Relaxed structures from a DFT study of interstitial Na near the interface of SiO2 on Si3N4

They can include metastable forms and reference structures, such as a clean host or a free molecule. Learned potentials proposed many of the starting structures, and made any amorphous part.

A periodic cell (H11N81NaO75Si97, charge +1), relaxed in r2SCAN:
265
Lattice="11.3 0 0 0 11.3 0 0.0291 0.0511 25.4063" pbc="T T T"
O 6.307 10.151 0.146
O 9.042 5.885 0.344
N 1.75 6.406 0.301
Si 6.88 8.636 0.258
Si 3.214 9.731 0.304
O 10.527 10.587 0.314
N 10.722 7.85 0.414
Si 9.599 2.176 0.67
O 11.08 2.886 0.834
O 4.995 5.936 0.806
N 4.182 8.366 0.818
N 1.677 9.247 0.871
Si 1.171 1.956 1.022
Si 6.113 4.805 1.11
N 3.768 11.147 1.088
N 8.323 3.083 1.295
Si 3.484 3.811 1.327
Si 5.503 10.918 1.286
Si 9.973 6.674 1.456
N 6.257 1.048 1.623
O 2.55 2.523 1.639
N 9.24 0.827 1.815
N 5.087 3.52 1.755
N 6.623 7.965 1.836
Si 10.614 11.105 1.889
N 11.177 5.511 1.985
Si 1.527 6.129 1.96
Si 7.766 1.587 2.092
N 0.663 0.872 2.205
N 2.699 4.945 2.319
N 7.129 5.286 2.427
Si 5.026 8.419 2.385
Si 1.308 9.181 2.573
Si 5.515 2.155 2.746
Si 8.045 3.888 2.807
N 10.982 9.75 2.847
N 5.203 10.059 2.802
N 9.133 7.138 2.92
Si 3.752 11.018 2.893
Si 7.376 6.932 2.977
H 10.263 9.053 3.002
N 1.476 7.528 3.06
N 7.079 2.548 3.418
Si 10.972 4.618 3.465
H 3.618 6.886 3.478
N 2.378 10.175 3.507
N 4.298 1.265 3.638
N 0.87 3.421 3.718
N 9.49 3.845 3.745
N 4.4 7.485 3.693
Si 0.698 1.688 3.829
Si 2.378 4.235 3.85
H 9.719 1.88 4.117
N 10.451 1.261 4.43
N 11.159 5.999 4.626
Si 9.652 6.722 4.562
N 6.815 7.381 4.595
N 2.416 5.663 4.722
Si 1.346 6.916 4.728
N 1.949 1.134 4.894
N 3.425 3.518 4.991
Si 3.513 1.855 5.118
N 8.432 5.556 5.113
Si 1.883 10.705 5.102
H 7.406 2.458 5.223
Si 5.231 7.207 5.176
Si 9.022 4.021 5.473
N 0.316 10.397 5.665
Si 10.271 0.299 5.78
Si 7.778 6.842 5.94
N 9.263 7.773 5.866
N 8.063 2.707 5.97
Si 3.3 4.983 5.967
N 4.86 5.659 6.024
N 1.845 7.695 6.209
N 3.068 10.137 6.232
N 8.908 10.674 6.276
H 10.851 5.002 6.395
H 5.547 10.674 6.404
N 5.057 8.273 6.564
N 4.166 1.528 6.687
N 10.167 4.306 6.666
Si 3.346 8.519 6.807
Si 9.289 9.082 6.914
Si 4.28 11.123 6.97
N 10.736 0.852 7.302
N 2.264 5.162 7.369
Si 5.783 5.263 7.446
N 6.995 6.546 7.41
Si 0.354 10.635 7.378
Si 7.463 2.482 7.564
N 6.056 3.537 7.652
Si 1.813 6.787 7.748
N 7.689 9.155 7.756
Si 7.973 10.894 7.758
N 6.788 0.865 7.92
Si 6.322 8.132 7.873
N 10.756 9.285 7.955
N 1.628 0.201 8.147
Si 4.667 2.544 8.098
N 0.579 3.153 8.274
Si 10.246 3.79 8.26
N 3.154 7.682 8.327
Si 0.526 1.488 8.414
N 8.923 2.708 8.513
Si 1.949 4.058 8.639
N 4.213 10.834 8.695
N 3.258 3.083 8.887
N 4.888 5.537 8.857
N 0.567 6.946 8.944
Si 5.657 0.364 9.245
N 8.874 11.166 9.194
Si 0.231 8.603 9.312
Si 2.59 10.96 9.442
Si 4.284 7.012 9.455
N 5.605 8.143 9.476
Si 9.398 1.464 9.607
N 10.21 4.851 9.602
H 5.254 4.976 9.619
N 5.092 1.854 9.715
N 1.689 9.541 9.876
N 11.083 1.265 9.976
N 1.7 4.829 10.17
H 9.362 4.823 10.15
Si 0.235 5.735 10.217
N 6.464 10.641 10.302
Si 3.562 2.293 10.428
N 2.409 0.988 10.674
Si 8.048 11.174 10.687
N 10.892 8.686 10.898
Si 5.855 9.138 10.858
N 8.427 1.577 10.996
N 3.849 6.497 11.046
H 8.783 7.049 11.05
Si 0.643 0.861 11.384
Si 2.916 5.02 11.363
Si 1.164 9.211 11.478
N 3.669 3.478 11.717
N 11.154 6.25 11.848
Si 9.961 7.541 11.777
O 7.03 8.74 11.941
N 4.452 9.186 11.92
N 8.701 10.751 12.241
Si 3.752 7.646 12.329
N 0.94 10.677 12.288
N 2.022 8.011 12.412
Si 9.076 1.167 12.506
N 10.776 1.599 12.604
O 2.218 5.409 12.791
O 5.611 4.752 12.932
Si 1.138 6.61 12.947
Si 7.428 9.941 13.011
N 6.082 11.072 13.042
Si 4.536 3.547 13.258
N 9.615 8.167 13.332
Si 4.599 10.26 13.325
H 10.181 8.989 13.524
O 3.251 11.145 13.537
O 5.417 2.253 13.6
O 8.047 1.63 13.699
N 4.65 7.062 13.761
Si 1.69 10.752 13.815
Si 6.007 5.973 13.92
O 7.458 6.759 13.912
Si 6.507 1.15 13.972
Si 0.114 1.896 14.139
O 1.215 3.07 14.17
O 0.827 6.875 14.529
Si 8.416 7.952 14.533
O 0.892 0.562 14.643
O 3.612 3.757 14.621
O 1.516 9.425 14.691
N 7.567 9.449 14.659
N 4.839 9.56 14.91
O 10.271 2.227 15.214
O 6.182 5.17 15.333
Si 4.511 7.93 15.253
Si 2.256 3.289 15.407
O 6.384 0.537 15.487
Si 1.524 8.017 15.467
Si 6.285 10.195 15.638
O 3.045 7.628 15.848
O 9.126 7.785 15.975
O 2.437 1.868 16.231
O 5.636 7.42 16.336
O 1.521 4.351 16.449
Si 6.332 5.989 16.715
Si 10.246 2.007 16.807
O 10.503 5.791 16.824
O 0.805 8.235 16.891
O 8.755 1.551 17.161
Si 9.307 6.795 17.234
O 0.087 0.971 17.268
O 7.83 6.107 17.333
O 6.181 9.957 17.251
Si 1.694 0.898 17.356
Si 0.212 4.666 17.395
O 1.97 10.575 17.478
O 10.58 3.369 17.582
O 5.476 5.168 17.774
Si 1.21 9.259 18.093
O 4.698 2.803 18.322
Si 7.977 1.797 18.543
O 7.286 3.264 18.593
Si 5.843 10.774 18.611
O 4.385 0.166 18.725
O 6.843 0.708 18.729
O 2.271 1.583 18.717
Si 5.806 3.92 18.725
O 9.675 7.506 18.664
O 11.09 9.719 18.736
O 0.61 5.121 18.888
Si 3.844 1.653 19.081
O 2.079 8.402 19.198
Si 9.98 8.849 19.535
O 9.057 1.513 19.713
O 8.563 9.584 19.775
O 6.025 9.844 19.937
O 5.719 4.596 20.191
O 3.827 6.555 20.203
Si 0.747 4.974 20.481
Si 2.5 7.471 20.471
O 3.965 2.133 20.623
O 1.83 3.796 20.723
Si 7.366 9.846 20.848
O 1.317 6.433 20.95
O 10.608 8.745 21.048
Si 4.826 5.606 21.078
Si 8.962 0.985 21.234
O 10.66 4.54 21.288
Si 3.151 3.234 21.465
O 7.663 11.325 21.501
O 10.241 0.074 21.619
O 2.885 8.453 21.717
O 8.949 2.403 22.045
O 3.968 4.546 21.978
O 5.775 6.532 21.986
O 7.269 8.713 22.01
Si 10.835 9.958 22.126
Si 10.033 3.538 22.43
O 1.112 10.265 22.378
O 2.685 2.393 22.75
Si 6.795 7.413 22.864
O 11.274 2.697 23.037
Si 2.188 9.205 22.953
O 8.073 6.476 23.265
O 10.119 9.451 23.488
Si 1.451 2.846 23.633
O 9.351 4.351 23.699
O 1.511 4.551 23.757
O 1.278 8.131 23.78
O 3.709 6.555 24.004
O 3.218 9.82 24.059
Si 8.281 5.369 24.43
N 6.131 7.791 24.403
Si 2.621 5.477 24.56
H 9.466 1.772 24.698
O 1.544 1.804 24.87
O 6.902 4.757 25.034
Na 11.067 4.917 25.084
Si 4.726 7.182 25.145
Si 9.968 9.273 25.078
O 3.425 4.217 25.175
Si 1.084 7.979 25.37
O 8.459 8.882 25.393

A periodic cell (H11N81NaO75Si97, charge +1), relaxed in HSE06:
265
Lattice="11.3 0 0 0 11.3 0 0.0291 0.0511 25.4063" pbc="T T T"
Si 1.05 7.936 -0.001
O 6.296 10.14 0.142
Si 6.866 8.626 0.261
Si 3.22 9.721 0.326
O 10.506 10.593 0.313
O 9.018 5.9 0.365
N 1.796 6.47 0.358
N 10.714 7.85 0.417
Si 9.634 2.261 0.706
O 5.003 5.906 0.784
N 4.197 8.36 0.82
N 1.675 9.263 0.882
O 11.083 2.958 0.954
Si 1.152 2.031 1.074
Si 6.134 4.787 1.092
N 3.777 11.139 1.093
N 8.299 3.105 1.296
Si 3.483 3.827 1.336
Si 5.508 10.909 1.291
Si 10.012 6.612 1.436
N 6.269 1.036 1.622
O 2.562 2.537 1.679
N 5.095 3.508 1.724
N 9.262 0.873 1.812
N 6.629 7.959 1.836
Si 10.622 11.136 1.886
N 11.207 5.507 2.013
Si 1.528 6.131 1.986
Si 7.774 1.6 2.078
N 0.678 0.882 2.215
N 2.718 4.959 2.341
N 7.119 5.282 2.426
Si 5.036 8.415 2.391
Si 1.304 9.193 2.588
Si 5.52 2.151 2.732
Si 8.039 3.893 2.819
N 10.979 9.769 2.838
N 5.205 10.055 2.804
N 9.151 7.111 2.903
Si 3.756 11.02 2.895
Si 7.394 6.92 2.968
H 10.262 9.065 2.974
N 1.473 7.543 3.084
N 7.078 2.544 3.414
Si 10.982 4.613 3.472
H 3.622 6.886 3.48
N 2.382 10.182 3.515
N 4.308 1.264 3.636
N 0.877 3.416 3.74
N 9.493 3.842 3.749
N 4.405 7.482 3.694
Si 0.708 1.685 3.839
Si 2.381 4.231 3.856
H 9.735 1.889 4.125
N 10.461 1.264 4.44
Si 9.655 6.713 4.545
N 11.161 5.993 4.646
N 6.821 7.377 4.582
N 2.415 5.66 4.731
Si 1.345 6.912 4.738
N 1.962 1.133 4.902
N 3.431 3.518 4.997
Si 3.525 1.855 5.115
N 8.43 5.553 5.103
Si 1.892 10.709 5.11
H 7.416 2.454 5.213
Si 5.24 7.199 5.17
Si 9.024 4.022 5.471
N 0.323 10.402 5.671
Si 10.279 0.297 5.782
N 9.262 7.771 5.85
Si 7.782 6.844 5.926
N 8.063 2.707 5.966
Si 3.307 4.982 5.966
N 4.868 5.656 6.02
N 1.859 7.688 6.218
N 3.072 10.132 6.241
N 8.918 10.671 6.275
H 10.829 5.021 6.391
H 5.552 10.659 6.425
N 5.062 8.266 6.558
N 4.177 1.524 6.686
N 10.158 4.317 6.671
Si 3.355 8.514 6.806
Si 9.292 9.077 6.901
Si 4.281 11.121 6.975
N 10.731 0.843 7.314
N 2.282 5.16 7.374
Si 5.791 5.262 7.437
N 6.999 6.546 7.396
Si 0.351 10.63 7.382
Si 7.468 2.481 7.559
N 6.062 3.535 7.652
N 7.691 9.152 7.738
Si 7.976 10.887 7.749
Si 1.833 6.782 7.75
N 6.793 0.862 7.918
Si 6.326 8.126 7.857
N 10.758 9.274 7.951
N 1.629 0.199 8.14
Si 4.677 2.538 8.092
N 0.584 3.151 8.269
Si 10.251 3.789 8.257
N 3.168 7.682 8.331
Si 0.531 1.487 8.411
N 8.928 2.705 8.509
Si 1.957 4.054 8.634
N 4.212 10.835 8.7
N 3.266 3.077 8.881
N 4.905 5.534 8.853
N 0.585 6.941 8.944
Si 5.661 0.361 9.238
N 8.876 11.154 9.186
Si 0.24 8.595 9.303
Si 4.301 7.008 9.446
Si 2.59 10.962 9.433
N 5.62 8.138 9.466
Si 9.408 1.449 9.583
N 10.223 4.85 9.601
H 5.277 4.975 9.611
N 5.093 1.849 9.709
N 1.691 9.54 9.866
N 11.088 1.257 9.968
N 1.712 4.824 10.165
H 9.379 4.82 10.152
Si 0.25 5.732 10.209
N 6.468 10.64 10.298
Si 3.563 2.289 10.416
N 2.407 0.986 10.666
Si 8.053 11.171 10.676
Si 5.874 9.13 10.845
N 10.907 8.672 10.894
N 8.441 1.567 10.978
N 3.866 6.486 11.037
H 8.801 7.029 11.046
Si 0.653 0.85 11.368
Si 2.93 5.015 11.352
Si 1.175 9.203 11.465
N 3.672 3.469 11.711
N 11.174 6.245 11.845
Si 9.977 7.529 11.771
O 7.056 8.737 11.923
N 4.48 9.162 11.916
N 8.712 10.75 12.23
Si 3.768 7.63 12.32
N 0.95 10.669 12.274
N 2.042 8.012 12.406
Si 9.087 1.163 12.487
N 10.791 1.585 12.593
O 2.239 5.413 12.781
O 5.608 4.734 12.943
Si 1.158 6.611 12.936
Si 7.447 9.932 12.997
N 6.097 11.054 13.035
Si 4.533 3.528 13.251
N 9.619 8.157 13.325
Si 4.621 10.233 13.312
H 10.179 8.98 13.516
O 3.271 11.109 13.517
O 5.415 2.235 13.592
O 8.049 1.633 13.67
N 4.659 7.048 13.76
Si 1.71 10.741 13.791
Si 6.012 5.959 13.919
O 7.459 6.748 13.903
Si 6.518 1.141 13.952
Si 0.121 1.876 14.129
O 1.18 3.085 14.204
O 0.845 6.879 14.519
Si 8.418 7.939 14.519
O 0.945 0.571 14.62
O 3.602 3.726 14.613
N 7.581 9.439 14.648
O 1.51 9.43 14.685
N 4.859 9.544 14.9
O 10.261 2.143 15.202
Si 4.522 7.919 15.246
O 6.202 5.163 15.332
Si 2.249 3.288 15.414
O 6.405 0.53 15.468
Si 1.536 8.023 15.454
Si 6.298 10.191 15.619
O 3.053 7.639 15.839
O 9.116 7.76 15.968
O 2.427 1.882 16.259
O 5.63 7.401 16.342
O 1.536 4.367 16.454
Si 6.331 5.974 16.716
Si 10.256 1.975 16.797
O 10.507 5.799 16.863
O 0.826 8.244 16.888
O 8.772 1.528 17.18
Si 9.294 6.792 17.239
O 6.179 9.965 17.238
O 0.101 0.958 17.287
Si 1.707 0.897 17.378
Si 0.218 4.656 17.385
O 7.821 6.106 17.353
O 10.588 3.359 17.528
O 1.985 10.574 17.502
O 5.478 5.129 17.758
Si 1.24 9.249 18.097
O 4.699 2.791 18.402
Si 7.985 1.783 18.551
O 7.292 3.245 18.592
Si 5.853 10.764 18.608
O 6.857 0.691 18.734
O 2.282 1.564 18.744
Si 5.82 3.909 18.737
O 9.654 7.52 18.672
O 4.4 0.155 18.762
O 11.129 9.695 18.777
O 0.613 5.067 18.895
Si 3.846 1.631 19.14
O 2.106 8.38 19.196
Si 9.98 8.857 19.535
O 9.053 1.509 19.731
O 8.585 9.609 19.797
O 6.048 9.826 19.929
O 5.768 4.622 20.184
O 3.835 6.543 20.245
Si 0.778 4.941 20.477
Si 2.515 7.463 20.477
O 3.938 2.081 20.691
O 1.867 3.795 20.743
O 1.291 6.438 20.938
Si 7.37 9.851 20.859
Si 4.864 5.595 21.094
O 10.58 8.724 21.083
Si 8.951 0.998 21.254
O 10.683 4.609 21.334
Si 3.167 3.22 21.526
O 7.657 11.329 21.515
O 10.221 0.068 21.643
O 2.854 8.442 21.73
O 8.967 2.418 22.048
O 4.023 4.522 21.973
O 5.827 6.514 21.992
O 7.293 8.703 22.008
Si 10.828 9.977 22.154
O 1.104 10.25 22.384
Si 10.058 3.541 22.464
Na 10.555 6.86 22.548
O 2.679 2.465 22.84
Si 6.817 7.41 22.886
O 11.31 2.69 22.977
Si 2.176 9.19 22.977
O 8.145 6.518 23.286
O 10.138 9.384 23.497
Si 1.422 2.95 23.693
O 9.37 4.393 23.664
O 1.447 4.64 23.747
O 1.239 8.111 23.784
O 3.677 6.546 24.018
O 3.2 9.796 24.075
N 6.126 7.772 24.402
Si 8.327 5.361 24.459
Si 2.549 5.503 24.601
H 9.545 1.859 24.727
O 1.486 1.897 24.915
O 6.922 4.763 25.007
Si 4.711 7.16 25.147
Si 9.957 9.27 25.113
O 3.341 4.223 25.189
O 8.438 8.891 25.355

A periodic cell (H11N81NaO75Si97, net moment 1 μB), relaxed in HSE06:
265
Lattice="11.3 0 0 0 11.3 0 0.0291 0.0511 25.4063" pbc="T T T"
Si 1.056 7.911 0.005
O 6.3 10.107 0.13
Si 6.875 8.596 0.258
Si 3.229 9.683 0.333
O 10.524 10.565 0.31
O 9.022 5.889 0.363
N 1.794 6.444 0.357
N 10.718 7.823 0.41
Si 9.647 2.232 0.706
O 5.018 5.871 0.771
N 4.208 8.321 0.809
O 11.097 2.931 0.934
N 1.686 9.226 0.894
Si 1.166 2.006 1.069
Si 6.148 4.753 1.096
N 3.788 11.1 1.091
N 8.315 3.079 1.298
Si 5.521 10.876 1.289
Si 3.491 3.813 1.354
Si 10.019 6.59 1.445
N 6.285 1.005 1.607
O 2.572 2.517 1.672
N 5.106 3.476 1.716
N 9.274 0.841 1.802
N 6.643 7.918 1.821
Si 10.641 11.108 1.89
N 11.21 5.482 2.013
Si 1.532 6.107 1.994
Si 7.786 1.571 2.076
N 0.692 0.858 2.205
N 2.728 4.954 2.348
N 7.134 5.255 2.426
Si 5.049 8.368 2.383
Si 1.321 9.143 2.61
Si 5.527 2.114 2.728
Si 8.05 3.865 2.825
N 10.996 9.735 2.835
N 5.223 10.006 2.79
N 9.164 7.099 2.903
Si 3.772 10.967 2.895
Si 7.408 6.896 2.978
H 10.272 9.046 2.998
N 1.501 7.494 3.104
N 7.087 2.51 3.407
Si 10.996 4.597 3.488
H 3.661 6.804 3.462
N 2.396 10.143 3.522
N 4.336 1.19 3.612
N 0.895 3.404 3.735
N 4.412 7.441 3.677
Si 0.722 1.676 3.83
N 9.499 3.831 3.759
Si 2.415 4.223 3.873
H 9.762 1.919 4.136
N 10.468 1.255 4.42
N 11.178 5.973 4.649
Si 9.677 6.71 4.553
N 6.826 7.388 4.572
N 2.455 5.579 4.835
Si 1.4 6.842 4.775
N 1.974 1.113 4.873
N 3.538 3.463 4.858
Si 3.547 1.82 5.066
N 8.434 5.563 5.091
Si 1.895 10.697 5.113
H 7.437 2.431 5.224
Si 5.24 7.174 5.166
Si 9.019 4.031 5.481
N 0.321 10.415 5.673
Si 10.277 0.312 5.78
N 9.274 7.781 5.845
Si 7.786 6.857 5.92
N 8.084 2.698 5.97
N 4.908 5.65 5.991
Si 3.405 4.796 6.079
N 1.852 7.699 6.218
N 3.065 10.137 6.255
N 8.918 10.683 6.273
H 10.82 5.038 6.419
H 5.536 10.651 6.445
N 5.056 8.262 6.546
N 4.165 1.528 6.649
N 10.13 4.351 6.692
Si 3.351 8.513 6.803
Si 9.292 9.091 6.898
Si 4.27 11.143 6.984
N 10.727 0.864 7.309
N 2.222 5.184 7.409
Si 5.8 5.266 7.417
N 7.011 6.569 7.394
Si 0.351 10.654 7.382
Si 7.462 2.492 7.566
N 6.116 3.568 7.662
N 7.691 9.167 7.734
Si 7.971 10.903 7.749
Si 1.817 6.794 7.754
Si 6.323 8.139 7.842
N 6.799 0.874 7.9
Si 4.559 2.731 7.954
N 10.754 9.301 7.955
N 1.619 0.228 8.149
N 0.531 3.178 8.301
Si 10.217 3.819 8.278
N 3.155 7.701 8.336
Si 0.517 1.514 8.414
N 8.923 2.715 8.522
Si 1.899 4.092 8.661
N 4.202 10.877 8.708
N 4.921 5.557 8.848
N 3.167 3.075 8.911
N 0.572 6.978 8.964
Si 5.639 0.457 9.212
N 8.865 11.168 9.195
Si 0.233 8.627 9.308
Si 4.297 7.021 9.434
Si 2.59 10.993 9.437
N 5.608 8.169 9.456
Si 9.405 1.462 9.588
N 5.074 1.947 9.65
N 10.183 4.899 9.612
H 5.303 5 9.603
N 1.684 9.571 9.874
N 11.082 1.262 9.977
N 1.663 4.847 10.205
H 9.338 4.871 10.162
Si 0.219 5.771 10.218
N 6.426 10.71 10.297
Si 3.562 2.309 10.399
N 2.41 0.991 10.692
Si 8.021 11.206 10.671
Si 5.847 9.185 10.817
N 10.897 8.71 10.901
N 8.434 1.595 10.983
N 3.85 6.504 11.032
H 8.786 7.076 11.052
Si 0.661 0.864 11.366
Si 2.905 5.033 11.356
Si 1.168 9.23 11.468
N 3.653 3.489 11.719
Si 9.965 7.57 11.773
N 11.149 6.281 11.861
O 7.028 8.777 11.902
N 4.461 9.189 11.914
N 8.69 10.774 12.226
Si 3.756 7.651 12.307
N 0.936 10.687 12.291
N 2.033 8.037 12.418
Si 9.077 1.18 12.485
N 10.782 1.599 12.599
O 2.229 5.443 12.796
O 5.607 4.753 12.938
Si 1.144 6.636 12.938
Si 7.425 9.956 12.986
N 6.077 11.077 13.049
Si 4.523 3.549 13.239
N 9.609 8.199 13.328
Si 4.602 10.253 13.31
H 10.146 9.041 13.501
O 3.257 11.13 13.54
O 5.409 2.264 13.604
O 8.041 1.648 13.678
N 4.656 7.069 13.755
Si 1.695 10.758 13.801
Si 6.008 5.981 13.905
O 7.456 6.772 13.895
Si 6.507 1.164 13.955
Si 0.112 1.891 14.128
O 1.177 3.096 14.204
O 0.827 6.899 14.525
Si 8.408 7.967 14.512
O 0.93 0.587 14.637
O 3.599 3.749 14.617
N 7.566 9.46 14.642
O 1.497 9.452 14.706
N 4.845 9.56 14.903
O 10.259 2.17 15.211
Si 4.514 7.933 15.239
O 6.206 5.185 15.32
Si 2.248 3.301 15.408
O 6.394 0.551 15.476
Si 1.528 8.037 15.454
Si 6.286 10.211 15.61
O 3.046 7.649 15.835
O 9.103 7.775 15.966
O 2.43 1.895 16.259
O 5.614 7.411 16.347
O 1.526 4.372 16.457
Si 6.324 5.987 16.707
Si 10.256 1.986 16.8
O 10.494 5.803 16.859
O 0.825 8.246 16.896
O 8.777 1.522 17.186
Si 9.285 6.802 17.231
O 6.183 9.973 17.232
O 0.103 0.971 17.293
Si 1.709 0.905 17.37
Si 0.208 4.664 17.385
O 7.811 6.12 17.355
O 10.578 3.367 17.543
O 1.984 10.581 17.503
O 5.481 5.123 17.743
Si 1.242 9.253 18.099
O 4.709 2.783 18.388
Si 7.99 1.778 18.555
O 7.3 3.243 18.59
Si 5.858 10.762 18.606
O 6.858 0.692 18.743
O 2.289 1.565 18.74
Si 5.825 3.905 18.723
O 9.654 7.524 18.666
O 4.404 0.15 18.763
O 11.133 9.699 18.784
O 0.606 5.078 18.894
Si 3.853 1.628 19.131
O 2.109 8.384 19.2
Si 9.984 8.855 19.536
O 9.056 1.501 19.736
O 8.591 9.61 19.797
O 6.055 9.821 19.926
O 5.767 4.617 20.17
O 3.838 6.539 20.237
Si 0.781 4.938 20.476
Si 2.519 7.46 20.477
O 3.948 2.083 20.68
O 1.874 3.793 20.727
O 1.297 6.433 20.938
Si 7.375 9.842 20.861
Si 4.867 5.59 21.084
O 10.583 8.711 21.081
Si 8.957 0.986 21.259
O 10.691 4.598 21.334
Si 3.171 3.217 21.517
O 7.661 11.32 21.519
O 10.225 0.053 21.645
O 2.861 8.431 21.732
O 4.027 4.517 21.963
O 5.837 6.506 21.974
O 7.302 8.687 22.002
O 8.976 2.407 22.051
Si 10.832 9.96 22.158
O 1.109 10.232 22.383
Si 10.072 3.527 22.468
Na 10.569 6.854 22.589
O 2.686 2.452 22.825
Si 6.829 7.39 22.882
O 0.025 2.672 22.967
Si 2.179 9.172 22.984
O 8.154 6.492 23.276
O 10.145 9.362 23.495
Si 1.434 2.931 23.694
O 9.389 4.38 23.666
O 1.458 4.62 23.74
O 1.242 8.092 23.786
O 3.682 6.516 24.013
O 3.202 9.775 24.078
N 6.134 7.744 24.392
Si 8.336 5.342 24.463
Si 2.553 5.48 24.61
H 9.547 1.838 24.723
O 1.503 1.871 24.905
O 6.936 4.732 25.003
Si 4.723 7.126 25.141
Si 9.966 9.246 25.117
O 3.338 4.199 25.2
O 8.443 8.872 25.337
